- rhombohedral Mn (R-3m, no. 166), (0001) in-plane biaxial strain of -1%: PET-OMAD-S (machine-learned potential) energy relative to the unstrained cell 3.934 meV/atom, mean in-plane stress, positive in tension -6.059 GPa
- rhombohedral ordered Mg0.5Cd0.5O (R3m, no. 160), (0001) in-plane biaxial strain of +3.6%, no out-of-plane cell relaxation: PBEsol energy relative to the unstrained cell 23.22 meV/atom, mean in-plane stress, positive in tension 7.141 GPa
- monoclinic Ag2CdGeTe2Se2 (C2, no. 5), (100) in-plane biaxial strain of -0.75%: r2SCAN energy relative to the unstrained cell 0.440 meV/atom, mean in-plane stress, positive in tension -0.324 GPa
- monoclinic Cd2HfO4 (C2/m, no. 12), (001) in-plane biaxial strain of +2.25%: LDA energy relative to the unstrained cell 5.430 meV/atom, mean in-plane stress, positive in tension 3.144 GPa
- AuGaTe2 (I-42d), +1.2% uniaxial strain along [110]: r2SCAN energy relative to the unstrained cell 0.815 meV/atom, uniaxial stress, positive in tension 0.717 GPa
- ZnSiN2 (I-42d), +1% biaxial strain in the (001) plane, other dimensions held: PBEsol energy relative to the unstrained cell 2.450 meV/atom, mean in-plane stress, positive in tension 4.447 GPa
- triclinic Cu2ZnSnS3Se (P1, no. 1), +1% uniaxial strain parallel to [010]: PET-OMAD-S+D3(BJ) (machine-learned potential) energy relative to the unstrained cell 0.251 meV/atom, uniaxial stress, positive in tension 0.423 GPa
- tetragonal AgGa3As2Se2 (P-4m2, no. 115), (110) in-plane biaxial strain of +2.4%: LDA energy relative to the unstrained cell 6.593 meV/atom, mean in-plane stress, positive in tension 1.944 GPa
- rhombohedral ordered Mg0.4Zn0.6S (R3m, no. 160), [1-100]–[11-20] shear strain: +1.12%: r2SCAN+D3(BJ) energy relative to the unstrained cell 0.226 meV/atom, shear stress 0.317 GPa
- geikielite (MgTiO3) (R-3), -3.6% uniaxial strain along [1-100]: rigid-ion Morse (force field) energy relative to the unstrained cell 11.82 meV/atom, uniaxial stress, positive in tension -10.12 GPa
- trigonal ZrSn3S7Se (P3m1, no. 156), [11-20]–[1-100] shear strain: +1.12%: r2SCAN+D3(BJ) energy relative to the unstrained cell 0.461 meV/atom, shear stress 0.566 GPa
- chalcopyrite CuInTe2, (110) in-plane biaxial strain of -1.5%, no out-of-plane cell relaxation: PBEsol+D3 energy relative to the unstrained cell 5.640 meV/atom, mean in-plane stress, positive in tension -2.082 GPa